Simulation summary

Compound & Symmetry & Case & Theory & Remark & Result \\
\hline
Ag2Cu3In & Cm & - & DFT (PBEsol) & - & formation energy 0.05 eV per atom \\
K$_{2}$BaCuN$_{6}$O$_{12}$ & Fmmm & neutral antisite Ba on the K sublattice, periodic cell with 44 atoms & r2SCAN meta-GGA & - & net spin moment of the cell 1 μB; largest spin moment on one atom 0.320 μB \\
KBiS$_{2}$ (potassium bismuth disulfide) & P$\bar{3}$m1 & neutral K-site vacancy, 36-atom supercell, referenced to the pure elements & HSE06 hybrid DFT & doubtful: it includes the strain energy of another functional's geometry & formation energy 3.29 eV \\
ordered Zr$_{0.6}$Ti$_{0.4}$N & Immm & - & r2SCAN meta-GGA & - & formation energy -1.89 eV per atom \\
CrSbS$_{3}$ (chromium antimony trisulfide) & Pnma & (001) face, thickness t = 12.5 Å & DFT-LDA & - & largest spin moment on one atom 3.273 μB \\
Zr4AuGe & P4/mcc & Si substituting for Ge, 1 in 4 & DFT (PBEsol) & - & density of states within about 0.4 eV of the Fermi level 0.953 states/eV per atom \\
Ta3W5 & P4/mmm & (110) surface, 11.3 Å film & r2SCAN+SOC & - & density of states within about 0.2 eV of the Fermi level 0.628 states/eV per atom \\
cubic barium zirconium oxide & - & Co atom occupying a Zr lattice site, 1/8 substitution & LDA+U & doubtful & net spin moment of the cell 5 μB; largest spin moment on one atom 3.232 μB \\
B3 K1 O6 Zn1 & P-1 & Bi replacing Zn (Bi(Zn)), 1 in every 4 substituted & vdW-DF & doubtful: it includes the strain energy of another functional's geometry & substitution energy 2.79 eV \\
MgCoZn$_{12}$ & C2/m & - & r2SCAN meta-GGA & - & lattice constant a 10.70 Å; lattice constant b 7.156 Å; lattice constant c 5.354 Å \\
Ta3Mo2 & R-3m & - & HSE03 & - & density of states within about 0.4 eV of the Fermi level 0.664 states/eV per atom \\
α-HoSF(100) surface & - & thickness t = 5.6 Å & r2SCAN meta-GGA & doubtful: the cell isn't fully relaxed & net magnetic moment 1.33 μB per atom \\
Ba$_{4}$SbTe$_{2}$Cl(100) surface & I4/mmm & thickness t = 10.3 Å & r2SCAN meta-GGA & - & computed smallest direct gap 0.971 eV \\
Ti$_{2}$VO$_{6}$ & Pnnm & - & DFT-LDA & - & net magnetic moment 0.11 μB per atom \\
GeO (germanous oxide) & Imm2 & 2D sheet, 4 ML & r2SCAN+rVV10 & - & hole mass (harmonic mean over directions) 2.931 m_e \\
CaAu2GaAl & - & (100) film, about 8 Å thick & DFT (PBEsol) & - & lattice constant a 4.135 Å; lattice constant b 11.66 Å; mean distance to the nearest neighbour 2.663 Å; height between the outermost atoms 6.522 Å \\
ordered Sn$_{0.5}$Si$_{0.5}$O$_{2}$ & Cc & - & DFT-LDA & doubtful: it includes the strain energy of another functional's geometry & formation energy -2.27 eV per atom \\
Al$_{2}$Te$_{2}$BrI & Cm & Bi atom occupying a Te lattice site (site 1 of 2), 1/12 substitution & r2SCAN+rVV10 & - & computed widest gap near the Fermi level 1.938 eV; computed gap between filled and empty levels 0.000 eV \\
SrMgH$_{4}$(010) surface & Cmc2$_{1}$ & thickness t = 13.3 Å & PBEsol+D3(BJ) & - & electron affinity 2.20 eV \\
Fe$_{2}$Co$_{3}$Pt$_{2}$ & C2/m & - & HISS & - & computed band gap 0.00 eV \\
ordered Sn$_{0.3}$Ge$_{0.6}$Si$_{0.1}$ & Cm & C atom occupying a Ge lattice site (site 2 of 6), 1/18 substitution & optPBE-vdW & - & density of states within about 0.4 eV of the Fermi level 0.108 states/eV per atom \\
TiNiSi & P$\bar{6}$2m & - & DFT (PBEsol) & - & lowest optical phonon at the zone centre (negative if imaginary) 138.8 cm⁻¹ \\
Fr$_{2}$MgS$_{2}$ & Ibam & - & DFT (PBEsol) & - & hole mass (harmonic mean over directions) 1.361 m_e \\
NbWAl$_{6}$ & C2/m & neutral Al-site vacancy (next to 8 Al, 3 Nb and 1 W), periodic cell with 24 atoms & r2SCAN meta-GGA & - & mean outward shift of the defect site's first shell of neighbours -0.056 Å; largest shift of a host atom 0.170 Å \\
Ga5Al3As6Sb2 & Pm & neutral Al-on-Sb antisite (next to 1 Al and 3 Ga), 32-atom cell, from the pure elements & DFT (PBEsol) & doubtful & formation energy 1.68 eV \\
In$_{4}$Al$_{2}$N$_{3}$P$_{3}$ & Cm & neutral In-site vacancy (next to 1 N and 3 P), periodic cell with 36 atoms & DFT (PBEsol) & - & density of states within about 0.4 eV of the Fermi level 0.130 states/eV per atom \\
RbKAuSb & Amm2 & Pb atom occupying an Au lattice site, 1/8 substitution & DFT (PBEsol) & - & computed gap between filled and empty levels 0.098 eV \\
Y5AuTe4 & - & (001) film, about 9 Å thick (on the ordered crystal's own axes) & DFT (PBEsol) & - & work function 3.21 eV \\
Ag$_{2}$GeSeTe$_{2}$ & Cm & B atom occupying a Ge lattice site, 1/6 substitution & r2SCAN meta-GGA & - & substitution energy 1.09 eV \\
CaRh$_{2}$GeP(100) surface & I4mm & thickness t = 8.0 Å & HSE06 hybrid DFT & - & work function 3.95 eV \\
rhombohedral perovskite praseodymium orthoaluminate(11$\bar{2}$0) surface & - & thickness t = 5.3 Å & TASK & - & largest spin moment on one atom 1.848 μB \\
Na$_{2}$BiInSe$_{4}$ & P2/m & neutral antisite Bi on the Na sublattice (site 1 of 2), periodic cell with 32 atoms & r2SCAN meta-GGA & - & mean outward shift of the defect site's first shell of neighbours -0.080 Å; largest shift of a host atom 0.142 Å \\